First-principles data

## HgGeF6 (R-3), Ag substituting for Hg, 1 in 4
PET-OMat-S (machine-learned potential) results
substitutional energy: 1.20 eV

## GaCrSe₃ (No. 36)
SOGGA results
theoretical electronic band gap: 0.50 eV

## Al2CS (I-42d)
PBEsol results
remark: without LO-TO splitting
highest phonon wavenumber at q = 0 (without LO–TO splitting): 760 1/cm

## InAu₅Pd₆ (No. 71), (001) slab, 6.2 Å thin film
r2SCAN results
surface formation energy: 1.34 J/m²